SnSi$_2$S$_6$ [C2/c] by r²SCAN => electrons per atom (filled shells, Sn 5s) 1.2, band centre from the valence band top (filled shells, Sn 5s) -8.20 eV, electrons per atom (filled shells, Sn 5p) 1.9, electrons per atom (filled shells, Si 3p) 2.2, electrons per atom (filled shells, S 3p) 4.6, band centre from the valence band top (filled shells, S 3p) -2.37 eV
Ag5S [Cmmm] by r²SCAN => permittivity at 633 nm (ε1) 1.9, permittivity at 633 nm (ε2) 18
NbVAl$_2$ [P4/mmm] by r²SCAN => unscreened plasma energy of free electrons 3.98 eV, least unscreened plasma energy over polarisations 2.81 eV, lowest plasmon 16.75 eV, plasmonic quality −ε1/ε2 at 633 nm 0.27, sunlight absorbed by an opaque piece 38 %, daylight through a 10 nm film 25 %
HfZrCo2Zn [Imm2] by r²SCAN => electrons per atom (filled shells, Hf 5d) 3.2, band centre from the Fermi level (filled shells, Hf 5d) -2.31 eV, electrons per atom (filled shells, Zr 4d) 3.3, band centre from the Fermi level (filled shells, Zr 4d) -2.29 eV, electrons per atom (filled shells, Co 3d) 7.9, band centre from the Fermi level (filled shells, Co 3d) -2.18 eV